## Hf2Se3S3 in Pm, monoclinic
r2SCAN+rVV10 results
D_calc: 6.53 g cm⁻³
E_hull (compound itself excluded from the hull): 13 meV/atom
cohesive energy of the solid: 5.14 eV per atom

## LaNiSn in Pnma, orthorhombic
r2SCAN+rVV10 results
D_calc: 7.95 g cm⁻³
E_hull (compound itself excluded from the hull): -4 meV/atom
cohesive energy of the solid: 4.87 eV per atom
electronic DOS g(E_F): 0.65 per eV per atom

## Cu2BeGeS4 in I-4, tetragonal
r²SCAN results
D_calc: 4.08 g cm⁻³
E_hull (compound itself excluded from the hull): -1 meV/atom
cohesive energy of the solid: 4.02 eV per atom

## Li3BiBr6 in C2, monoclinic
r2SCAN+rVV10 results
D_calc: 4.50 g cm⁻³
E_hull (compound itself excluded from the hull): 5 meV/atom
cohesive energy of the solid: 2.99 eV per atom

## Sc5Ti3N8 in R-3m, rhombohedral
r²SCAN results
D_calc: 4.73 g cm⁻³
E_hull (compound itself excluded from the hull): 4 meV/atom
cohesive energy of the solid: 6.62 eV per atom
electronic DOS g(E_F): 0.27 per eV per atom

## mattagamite (cobalt ditelluride)
r2SCAN+rVV10 results
D_calc: 7.90 g cm⁻³
cohesive energy of the solid: 3.53 eV per atom
electronic DOS g(E_F): 0.256 per eV per atom
lab value: density = 8 g/cm³ (marcasite, from X-ray cell), cohesive energy = 3.1 eV per atom (marcasite, atomization enthalpy at 298 K, emf cell)

## OsAsSe in P21/c, monoclinic
r²SCAN results
D_calc: 10.59 g cm⁻³
E_hull (compound itself excluded from the hull): -67 meV/atom
cohesive energy of the solid: 4.85 eV per atom
lab value: density = 10.77 g/cm³ (arsenopyrite type, 298 K, X-ray density)

## Hf3Al2N in P4132, cubic
r²SCAN results
D_calc: 10.37 g cm⁻³
E_hull (compound itself excluded from the hull): 60 meV/atom
cohesive energy of the solid: 6.13 eV per atom
electronic DOS g(E_F): 0.57 per eV per atom